Calculated properties

VCrMnGe (F-43m); r2SCAN-L (remark: doubtful: it includes the strain energy of another functional's geometry); formation energy -0.18 eV per atom
Hf2Rh3 (I4/mmm); TM (remark: doubtful: it includes the strain energy of another functional's geometry); formation energy -0.77 eV per atom
C18H12As4 (P-1); rVV10 (remark: doubtful: the cells may differ in a second way, such as a distortion that only some of them made, so their differences needn't come from the stated change); formation energy 0.17 eV per atom
Hf2TiSe3Te3 (Cm); DFT-LDA (remark: doubtful: it includes the strain energy of another functional's geometry); formation energy -1.00 eV per atom
ScAsSeTe2 (R-3m); r2SCAN+D3(BJ); formation energy -0.80 eV per atom
La4Y2C3Se3 (C2/m); PET-OMat-S (machine-learned potential); formation energy -1.07 eV per atom
ordered Ga0.2Al0.8As (I-4m2); DFT (PBEsol); formation energy -0.41 eV per atom
Pb2ZrSnO6 (P4/mmm); HSE06 hybrid DFT (remark: doubtful: it includes the strain energy of another functional's geometry); formation energy -1.97 eV per atom
Pb2SnS3 (Immm), initial space group Imm2; HSE06 hybrid DFT; formation energy -0.49 eV per atom
Cu4CdSi2S7 (C2); HSE06 hybrid DFT; formation energy -0.63 eV per atom
PbMg2Zn2SeTe4 (Cm); DFT-LDA (remark: doubtful: it includes the strain energy of another functional's geometry); formation energy -0.52 eV per atom
2H-LiTaS2; optB88-vdW; formation energy -1.51 eV per atom